DFT results

| Formula | Space group | Theory | Electronic density of states at the Fermi level N(EF) [per eV per atom] |
|---|---|---|---|
| HfTiNbRh | P4mm | r2SCAN | 1.05 |
| SmPd2Ga2 | I4/mmm | r2SCAN | 0.67 |
| Hf6FeBi2 | P-62m | r2SCAN | 0.59 |
| TiSnS3 | P21/m | r2SCAN+rVV10 | 0.19 |
| BiSc8S4 | I4/m | r2SCAN | 0.49 |
| Y2Al2GeSi | Amm2 | r2SCAN | 0.27 |
| LaZn5Al7 | Imm2 | r2SCAN | 0.36 |
| Y2MgZn2 | Cmmm | r2SCAN | 0.91 |
| Zr9Ta4Pt | P63/mmc | r2SCAN | 1.13 |
| Fe2RhSi | P4mm | r2SCAN | 0.31 |
| Ca3Pd3Al | Cmcm | r2SCAN | 0.45 |
| HfTiCAs | P-6m2 | r2SCAN | 0.63 |
| Th6AsP2S3 | C2/m | r2SCAN | 0.55 |
| Hf6NiGa2 | P-62m | r2SCAN | 0.86 |
| Pr5Bi3 | P63/mcm | r2SCAN+rVV10 | 0.83 |
| La3Rh2Pt2Ge4 | Immm | r2SCAN | 0.55 |
| La6SiAs2S3 | C2/m | r2SCAN+rVV10 | 0.32 |
| Rh2ZrIn | I4/mmm | r2SCAN | 0.30 |
| Zr6Ga2Al | P-62m | r2SCAN | 0.72 |
| La2Ni2Cu | P4/mbm | r2SCAN | 0.78 |
| Sr3Ni2Zn4 | C2/m | r2SCAN | 0.54 |
| RuPtP | Pnma | r2SCAN | 0.31 |
| Hf6Fe2N | P21/c | r2SCAN | 0.65 |
| Ti2Pd2GaAl | P-6m2 | r2SCAN | 0.51 |